{"formula": "β-Si3N4(0001) with 6.0 OH and 6.0 NH per nm²", "case": "reaction O-[C4H12NSi]* + Hf(NMe2)4 → O-Hf(NMe2)3* + [C4H12NSi]NMe2 (Hf(NMe2)4 = tetrakis(dimethylamido)hafnium) at a full inhibitor layer of bis(dimethylamino)dimethylsilane (bound by SiMe2(NMe2)2 + H* → SiC4H12N* + C2H7N; 2.0 per nm²), 1.50 nm² cell, gas at 10 Pa", "xc": "transition-state theory on optB88-vdW//r²SCAN+rVV10", "remark": "not checked against measurements; from a constrained structure, not a true saddle; the final products' energy is unknown; the slab has a lower form; with estimated vibrations", "log10 of the net rate per site in s⁻¹, ignoring competing reactions (150 °C)": -38.3, "log10 of the net rate per site in s⁻¹, ignoring competing reactions (250 °C)": -31.5, "log10 of the net rate per site in s⁻¹, ignoring competing reactions (350 °C)": -26.9}
{"formula": "polar o-phase (Pca21) HfO2 (001) film with 6 layers of metal ions and vacuum on both sides", "case": "bulk P ∥ c, 1 NH3/face taken up in a 26 Å² cell, P+ and P− faces as cut", "xc": "r²SCAN on r²SCAN+rVV10 geometries", "remark": "not checked against measurements; the film left that phase as it relaxed, and what it became depends on the search; sensitive to the arrangement of H", "vacuum level at the polarization's positive face minus that at its negative face [eV]": 0.00}
{"formula": "Bi/H/Si(100)-(2×1) (single Bi adatom, one H per dimer atom)", "case": "no reaction with the surface", "xc": "HSE06+D3(BJ)//r²SCAN+rVV10", "remark": "the same calculation in r2SCAN+rVV10 missed its lab check; rests on an intact structure that is metastable against reacting with the surface", "binding energy against the free atom (positive if bound) [eV]": 0.46}
{"formula": "bare (0001)-oriented α-Al2O3 substrate", "case": "ordered monolayer of the thiol C11H25NS (R-SH → RS* + H*, R = 11-aminoundecyl, H* on a surface anion)", "xc": "r²SCAN+rVV10 on rev-vdW-DF2 geometries", "remark": "not checked against measurements; a small difference, which magnifies errors", "reaction energy per added molecule (on going from 2.56 to 3.41 per nm², negative if favourable) [eV]": -2.5, "reaction energy per added molecule (on going from 3.41 to 5.11 per nm², negative if favourable) [eV]": -2.4}